The (100) surface of Cr2As (P4/nmm) (5.2 Å film) was studied in r2SCAN meta-GGA, where its net moment equals 2.7 μB/atom.